Within hybrid DFT (HSE06), interstitial N in alpha-quartz SiO2 (P3221) (charge -2, spin 1/2, about C1 symmetry, nucleus: Si with 4 O at 1.68 to 1.76 Å and 1 N at 1.73 Å, 1.73 Å from the atom with the most spin) (remark: this charge is never the stable one; the isotropic part lacks core polarization) is found to have an isotropic ²⁹Si hyperfine coupling a of 34.5 MHz and an axial ²⁹Si hyperfine coupling b (A∥ = a + 2b) of -3.75 MHz.
Within r2SCAN with HSE06 band edges, Ce substituting for Zr (Ce_{Zr}) in t-zirconium oxide (remark: not checked against measurements) is found to have a zero phonon line (hole capture at charge -1) of 3.99 eV, a relaxation energy (hole capture at charge -1) of 0.92 eV, a mean phonon energy (hole capture at charge -1) of 71 meV, a lower bound on the Huang Rhys factor (hole capture at charge -1) of 13.0, a classical barrier to nonradiative capture (hole capture at charge -1) of 2.54 eV and an emission width at 300 K (hole capture at charge -1) of 0.64 eV.
Within RPBE//rev-vdW-DF2, the reaction AlF3* → AlF2* + F* on Al/Ir-terminated IrAl(110) (remark: this method puts whole depositions too far uphill) is found to have a reaction energy (each species adsorbed separately) of 0.60 eV.
Within r2SCAN+rVV10 with PBEsol's Born charges and ε∞, perovskite-type SrTiO3 in which indium replaces 1 of the titanium atoms and fluorine replaces 1 of the oxygen atoms in 8 formula units (lowest arrangement found, stress-free, space group P1, pseudocubic axes a ≤ b ≤ c, single domain at 0 K and fixed strain) (remark: this method missed its lab check; the cell is polar, so this may be a frozen ferroelectric's response; omits the quantum motion that keeps real SrTiO3 non-polar) is found to have a mean static permittivity of 115, a static permittivity along a of 117, a static permittivity along b of 158 and a static permittivity along c of 69.8.
an extra Ca atom in hydrogenated amorphous silicon carbide (SiC:H) with 42% H (Fermi level at mid-gap) was studied in HSE06 on r2SCAN geometries (remark: not checked against measurements; the glass is a bond-switching model; no lower charge was tried), where its most stable charge state equals 0.00 e.
Within B2GP-PLYP-D3(BJ)//ωB97X-D3(BJ), the gas-phase ion-pair formation e⁻ + BMe2(NMe2) → BMe2⁺ + NMe2⁻ + e⁻ (remark: not checked against measurements) is found to have a thermochemical threshold energy at 0 K of 10.76 eV.
F2 over fluorinated m-HfO2(001) (7.6 F_br per nm²) (coverage 0.95 per nm², reacted: split into 2 × F (on Hf), 1 F-F bond opened) was studied in RPBE-D3//r2SCAN+rVV10 (remark: not checked against measurements; one of several forms of this termination; the surface is metastable, as it has a lower form; other products may be lower), where its reactive adsorption energy from the gas (negative if exothermic) equals -2.57 eV.
Within r2SCAN on HSE06 geometries, the Fe-Al pair (Fe_{i}–Al_{Si}) in diamond cubic silicon (charge 0, spin 3/2, about Cs symmetry, nucleus: Fe with 9 Si at 2.45 to 2.80 Å and 1 Al at 2.46 Å, part of the defect and with the most spin) is found to have a net spin on the atom (in its Voronoi cell) of 2.596 electrons.
Within optB88-vdW//rev-vdW-DF2, the reaction AlH3(N(CH3)3)* → AlH3* + N(CH3)3* on Ru(0001) precovered with 13.8 Al per nm² (1.02 nm² cell) (remark: the same calculation in rev-vdW-DF2 missed its lab check on clean surfaces' barriers; the surface itself rearranges; no saddle, as the path falls straight to the products) is found to have an energy of the proposed path's top relative to the gas-phase reactant of -0.76 eV.
MoO2Cl2 adsorbed on a full inhibitor layer of pyridine (bound by pyridine → C5H4N* + H*; 3.8 per nm²) on bare TiSi2(001) in the C54 phase (1.57 nm² cell) was studied in r2SCAN+rVV10 (remark: not checked against measurements; it binds more strongly between the inhibitors; the adsorbed precursor is ionized, so this holds only at about one per cell; the slab has a lower form), where its molecular adsorption energy (negative if bound) equals -1.35 eV.
The reaction [C6H17N2Si]* + MoO2(acac)2 → acac* + [C6H17N2Si]MoO2(acac)* (MoO2(acac)2 = bis(acetylacetonato)dioxomolybdenum) at a full inhibitor layer of bis(dimethylamino)dimethylsilane (bound by SiMe2(NMe2)2 → SiC6H17N2* + ½ H2; 2.0 per nm²) on bare molybdenum(110) (1.54 nm² cell, gas at 10 Pa) was studied in transition-state theory on r2SCAN+rVV10 (remark: not checked against measurements; from a constrained structure, not a true saddle; the adsorbed precursor is ionized, so this holds only at about one per cell; the final products' energy is unknown; with estimated vibrations), where its log10 of the net rate per site in s⁻¹, ignoring competing reactions (150 °C) equals -33.5, its log10 of the net rate per site in s⁻¹, ignoring competing reactions (250 °C) equals -28.1 and its log10 of the net rate per site in s⁻¹, ignoring competing reactions (350 °C) equals -24.4.
the formation of the TeO2⁺/OH⁻ ion pair in electron collisions with free TeO2(OH) molecules was studied in PBE0-D3(BJ)//ωB97X-D3(BJ) (remark: not checked against measurements), where its thermochemical threshold energy at 0 K equals 10.74 eV.
dissociative electron capture by gaseous SbFCl to give SbF⁻ and atomic chlorine was studied in ωB97M-V//ωB97X-D3(BJ) (remark: not checked against measurements), where its thermochemical threshold energy at 0 K equals 2.03 eV.
Within RPBE//rev-vdW-DF2, the reaction Mo(N(CH3)2)(NH2)* + H* → Mo(NH2)* + HN(CH3)2* on Mo/N-terminated β-Mo2N(001) (remark: this method puts whole depositions too far uphill) is found to have a reaction energy (each species adsorbed separately) of 0.93 eV.
Within r2SCAN+rVV10, vacancy-compensated Fe-doped HfO2 (monoclinic, P21/c) with 6.25% Fe on cation sites and 1.56% vacancies on O sites (stress-free, one quasi-random Hf30Fe2O63 cell) is found to have a mean static permittivity (at fixed strain) of 17.6, a lowest principal static permittivity (at fixed strain) of 14.9, a middle principal static permittivity (at fixed strain) of 18.4 and a highest principal static permittivity (at fixed strain) of 19.6.
An O atom (bonded to 4 In; 2.99 Å from the defect) at interstitial H (charge -1; as H on metal; nearest metals In at 1.9 Å, In at 2.0 Å, In at 2.8 Å, In at 2.8 Å and In at 3.3 Å) in amorphous In2O3 was studied in DFT (r2SCAN) (remark: not checked against measurements; a learned potential made the glass; usually not the lowest form at this charge; without the cell's charged background, about 0.2 eV higher per unit of positive charge; with the core hole its sign may differ), where its initial-state O 1s binding-energy shift (relative to its element's mean in the defect-free film) equals 0.40 eV and its initial-state O 1s binding-energy shift (relative to the same atom without the defect) equals 0.03 eV.
Within r2SCAN on HSE06 geometries, the O-O pair (O_{i}–O_{C}) in 4H-silicon carbide (4H polytype, charge +1, spin 1/2, on the hexagonal site of C, about Cs symmetry, nucleus: Si with 4 C at 1.88 to 1.90 Å, 3.05 Å from the atom with the most spin, mean of 2 alike) (remark: this charge is never the stable one; the isotropic part lacks core polarization) is found to have an isotropic ²⁹Si hyperfine coupling a of -21.7 MHz and an axial ²⁹Si hyperfine coupling b (A∥ = a + 2b) of -0.83 MHz.
Within DFT (LDA), wurtzite GaN with Ca on 16.7% of the cation sites and Si on 16.7% of the cation sites (stress-free, one quasi-random Ga32Ca8Si8N48 cell, single domain) (remark: not checked against measurements) is found to have a piezoelectric constant e31 of -0.49 C/m², a piezoelectric constant e15 of -0.34 C/m² and a piezoelectric constant e31,f of a clamped film of -0.81 C/m².
Within LAK on r2SCAN geometries, an O atom (bonded to 1 Ga and 2 Zn; to 1 In, 1 Ga and 2 Zn without the defect; 3.17 Å from the defect) at interstitial H (charge +1; as a hydroxyl; nearest metals Zn at 2.3 Å, In at 2.6 Å, In at 2.8 Å, Ga at 2.8 Å and Zn at 3.3 Å) in amorphous InGaZnO_x (In/Ga/Zn molar ratio 1/1/2) (remark: such values missed their lab check; a learned potential made the glass) is found to have a quadrupole coupling C_Q of ¹⁷O of 2.30 MHz.
Within r2SCAN+rVV10, Be-doped polar orthorhombic ZrO2 (Pca2₁) with Be on 9.38% of cation sites and charge-compensating vacancies on 4.69% of O sites (stress-free, one quasi-random Zr29Be3O61 cell, single domain, axis 1 the long one and 3 along the polarization as counted from fluorite) (remark: not checked against measurements; a more distorted form of the stress-free polar phase is lower) is found to have an elastic constant C44 of 65 GPa, an elastic constant C55 of 65 GPa and an elastic constant C66 of 83 GPa.
the aqueous cleavage of the Si-Cl bond of SiCl(OH)2-Cl by HF2⁻ (3 further explicit waters, etchant at 1 mol/L, associative path) was studied in LC-ωPBE-D3(BJ)/SMD//B3LYP-D4 (remark: this method missed its lab check), where its Gibbs energy of the reactant complex relative to the separated reactants (25 °C) equals 4.6 kJ/mol, its Gibbs energy of the first transition state relative to the separated reactants (Si-F forms, 25 °C) equals 40.0 kJ/mol, its Gibbs energy of the intermediate relative to the separated reactants (adduct, 25 °C) equals -7.4 kJ/mol, its Gibbs energy of the second transition state relative to the separated reactants (Si-Cl breaks, 25 °C) equals -0.4 kJ/mol and its Gibbs energy of the product complex relative to the separated reactants (25 °C) equals -54.2 kJ/mol.
SiBrI2 adsorbed on Si-terminated t-WSi2(112) was studied in r2SCAN+rVV10//rev-vdW-DF2 (remark: the same calculation in rev-vdW-DF2 missed its lab check), where its formation energy (against HBr(g), SiH4(g), HI(g) and H2(g)) equals -3.77 eV.
The (111) antiphase boundary in trinickel silicide (Pm-3m) (with a shift of 1/2[1-10]) was studied in DFT (r2SCAN) (remark: this method missed its lab check), where its fault energy equals 543 mJ/m².
An O atom (neighbours Zn at 1.96 Å (which has 4 O), Zn at 2.06 Å (4 O), In at 2.11 Å (6 O), In at 2.13 Å (5 O)) in amorphous InGaZnO_x (In/Ga/Zn molar ratio 3/1/2) (defect-free, quenched sample 4, 1 eV broadening, energy scale calibrated to ZnO's measured peak) was studied in r2SCAN with a full core hole (remark: not checked against measurements; a learned potential made the glass), where its peak cross-section of the O K-edge absorption (1st of 3 peaks) equals 1.21 Mb, its peak cross-section of the O K-edge absorption (2nd of 3 peaks) equals 0.67 Mb and its peak cross-section of the O K-edge absorption (3rd of 3 peaks) equals 0.48 Mb.
Within HISS, an N vacancy near the interface of pseudomorphic Al0.25Ga0.75N on GaN(0001) (6.2 Å into the GaN from interface 2, the N face, (000-1), of GaN against Al0.25Ga0.75N, at a site bonded to 4 Ga) (remark: one site in one model; the same calculation in HSE06 missed its lab check) is found to have a transition level above valence band of GaN (+3/+1) of 0.89 eV, a transition level above valence band of GaN (+1/0) of 3.62 eV and a transition level above valence band of GaN (0/-1) of 3.67 eV.
Within LAK on r2SCAN geometries, a Ga atom (with a share of the trapped electrons; neighbours O at 1.86, 1.90 and 1.96 Å; nearest metal In at 2.72 Å; 3.88 Å from the defect) at interstitial H (charge -1; as a hydroxyl; nearest metals Zn at 2.4 Å, In at 2.5 Å, In at 2.5 Å, In at 2.6 Å and In at 2.9 Å) in amorphous InGaZnO_x (In/Ga/Zn molar ratio 2/3/1) (remark: such values missed their lab check; a learned potential made the glass; metals trap two of the electrons, and in HSE06 such forms are almost never as stable as charge +1; includes a lasting rearrangement of the glass) is found to have a quadrupole coupling C_Q of ⁷¹Ga of -17.6 MHz and a field-gradient asymmetry η of 0.73.
Within RPBE//r2SCAN+rVV10, a full inhibitor layer of ethanethiol (bound by EtSH → C2H5S* + ½ H2) on bare TiN(100) (1.78 nm² cell, 5.0 molecules per nm²) (remark: r2SCAN+rVV10 missed its lab check on layers' densities and losses) is found to have a mean reaction energy per molecule of -0.21 eV and a reaction energy of putting back the most weakly held molecule of 0.33 eV.
gaseous Rh(CO)⁺ (triplet, cation of: carbonylrhodium) was studied in B2GP-PLYP-D3(BJ)//ωB97X-D3(BJ) (remark: the singlet is spin-contaminated, so the true gap is probably about twice this), where its electronic energy of the singlet relative to the triplet equals 0.32 eV.
The etch reaction SrF2(s) + 2 CH4(g) → Sr(CH3)2(g) + 2 HF(g) of bulk SrF2 (Fm-3m) was studied in RPBE//r2SCAN+rVV10 (remark: only r2SCAN+rVV10 has a lab check's verdict), where its overall reaction energy per atom removed equals 8.69 eV.
Within DFT (r2SCAN), an O atom (bonded to 2 In and 1 Ga; 2.76 Å from the defect) at an O vacancy holding two H (charge +2; as one H on metal and a hydroxyl; the missing O was bonded to 3 In; nearest metals In at 1.8 Å, In at 2.3 Å, In at 2.3 Å, In at 3.2 Å and In at 3.6 Å) in amorphous InGaZnO_x (In/Ga/Zn molar ratio 10/1/1) (remark: such values missed their lab check; a learned potential made the glass) is found to have a quadrupole coupling C_Q of ¹⁷O of 6.16 MHz and a field-gradient asymmetry η of 0.21.
the gas-phase ion-pair formation e⁻ + GeH3(tBu) → GeH2(tBu)⁺ + H⁻ + e⁻ was studied in B2GP-PLYP-D3(BJ)//ωB97X-D3(BJ) (remark: not checked against measurements), where its thermochemical threshold energy at 0 K equals 9.98 eV.
A Zn atom (bonded to 4 O; 2.59 Å from the defect) at interstitial H (charge +1; as a hydroxyl; nearest metals Zn at 2.3 Å, Zn at 2.4 Å, Zn at 2.4 Å, Zn at 2.6 Å and Zn at 2.7 Å) in amorphous InGaZnO_x (In/Ga/Zn molar ratio 1/1/4) was studied in HSE06 on r2SCAN geometries (remark: such values missed their lab check; a learned potential made the glass; includes a lasting rearrangement of the glass), where its quadrupole coupling C_Q of ⁶⁷Zn equals 27.9 MHz.